{"formula": "CdTe (F-43m) at a substitutional Sb doping level of 9.0×10²⁰ cm⁻³ (Te-site dopant fraction x = 6.25%)", "case": "ordered doping with neutral centers, lattice parameters constrained to undoped r2SCAN+rVV10 values, excluding spin-orbit coupling", "xc": "LAK on r2SCAN geometries", "remark": "not checked against measurements", "doping-induced valence band edge shift (aligned at the host cores) [eV]": 0.238, "VBM spectral weight [%]": 82, "Sb character of the VBM [%]": 19, "CBM energy of the doped crystal relative to the pristine CBM, after alignment at the host cores [eV]": 0.108, "spectral weight retained by the conduction band edge [%]": 99, "fraction of the conduction band edge state on antimony [%]": 3.2}
{"formula": "MoCp(CO)2(NO) adsorbed on Mo(321) precovered with 10.8 O per nm²", "case": "slab cell with a surface area of 1.67 nm²", "xc": "rev-vdW-DF2", "shortest bond from adsorbate Mo to surface Mo [angstrom]": 2.93, "shortest C–Mo bond length between adsorbate and surface [angstrom]": 2.05, "shortest O–Mo bond length between adsorbate and surface [angstrom]": 2.02, "shortest N–Mo bond length between adsorbate and surface [angstrom]": 2.08, "largest Mo-C bond length inside the adsorbate [angstrom]": 2.36, "longest C-C bond length in the adsorbate [angstrom]": 1.43}
{"formula": "VAl₃", "sg": "I4/mmm", "case": "D0₂₂-type, tensile strain along [100] with all other stress components relaxed", "xc": "DFT-r2SCAN", "remark": "run without spin, though a magnetic state lies lower at the highest stress; past the first instability in r2SCAN", "min. V-Al distance at max. stress (neighbors defined at zero strain) [angstrom]": 2.65, "length of the longest original V–Al bond at the stress maximum [angstrom]": 3.05, "shortest interatomic distance d(Al–Al) at the highest stress for pairs that were neighbours before straining [angstrom]": 2.77, "longest Al–Al bond length at peak stress (bonds as defined in the unstrained crystal) [angstrom]": 2.94}
{"formula": "ScAl", "sg": "Pm3̄m", "case": "vacancy-mediated magnesium diffusion, Sc-site species + V_Sc pair, chemical-potential range cut off by elemental precipitation or spontaneous vacancies, stability against other compounds not imposed", "xc": "PBEsol on r2SCAN geometries", "remark": "the same calculation in r2SCAN missed its lab check; the whole cell distorts, so it may depend on the cell's size; an upper bound; diffusion in real samples may be far faster", "Sc-rich activation energy for diffusion via equilibrium vacancies [eV]": 2.90, "Al-rich activation energy for diffusion via equilibrium vacancies [eV]": 1.96}
{"formula": "titanium substituting for cobalt at the Σ3 (112)[11̄0] symmetric tilt grain boundary in fluorite CoSi₂", "case": "areal solute density 1/1.04 nm⁻²", "xc": "DFT-r2SCAN", "remark": "not checked against measurements; the fracture surfaces are metastable", "ΔW_sep per solute atom (Rice-Wang), solute at the most stable site of either fracture surface, negative for embrittlement [eV]": -1.67, "change in work of separation per area, solute in the most favourable surface site on either side of the fracture [J m-2]": -0.26, "free-surface segregation energy from its most stable form, off the lattice sites beside an empty Co site, in bulk CoSi2 (negative if bound) (solute at its most stable site on either fracture surface) [eV]": -2.17}
{"formula": "Al/Cl co-substituted tetragonal ZrO₂ of space group P42/nmc, with Al on 6.25% of cation sites and Cl on 3.12% of anion sites", "case": "no applied stress, one SQS realization with cell contents Zr₃₀Al₂O₆₂Cl₂", "xc": "DFT-PBEsol", "remark": "not checked against measurements", "⟨ε∞⟩": 5.46}
{"formula": "gaseous Y(C11H21Si2)3 (C11H21Si2 has SMILES C[Si](C)(C)c1cc[c-]([Si](C)(C)C)c1)", "case": "from the crystal with space group P21/c, 4 formula units per primitive cell", "xc": "rev-vdW-DF2", "dipole moment magnitude [D]": 0.04, "mean bond length ⟨d(Y–C)⟩ [angstrom]": 2.708}
{"formula": "As-doped 2H-MoTe₂ (P63/mmc, 6.25% of Te sites substituted, 1.6×10²¹ cm⁻³)", "case": "neutral dopants periodically arranged in the layered bulk, cell fixed to the undoped r2SCAN+rVV10 one, spin-orbit interaction omitted", "xc": "TASK on r2SCAN+rVV10 geometries", "remark": "not checked against measurements; its carriers are neither clearly free nor bound; the valence band edge is ill-defined", "calculated mean in-gap impurity-band position ⟨EIB⟩ − E_VBM [eV]": 0.07, "calculated lowest energy of the dopant-induced band in the gap, referenced to the top of the valence band [eV]": -0.25, "calculated energy above the VBM of the top of the impurity band in the bandgap [eV]": 0.46, "in-gap impurity band (IB) occupancy [%]": 50, "As contribution to the impurity band in the band gap [%]": 8, "contribution of the atoms neighboring As to the in-gap impurity band [%]": 51}